DFT results

r2SCAN+rVV10 gives the reaction O-H* + TiBr4 → O-TiBr3* + HBr at a full inhibitor layer of (dimethylamino)trimethylsilane (bound by SiMe3(NMe2) + H* → SiC3H9* + C2H7N; 0.7 per nm²) on methylated amorphous SiO2 (a model of SiOCH), with 2.8 Si-CH3 and 1.4 OH per nm² (1.45 nm² cell) (remark: one patch of a glass that a learned potential made; the slab may have a lower form) a length of the reacting H–Br bond in the transition-state structure of 1.60 Å, a length of the reacting Ti–O bond in the transition-state structure of 1.90 Å, a length of the reacting O–H bond in the transition-state structure of 1.32 Å and a length of the reacting Ti–Br bond in the transition-state structure of 3.02 Å.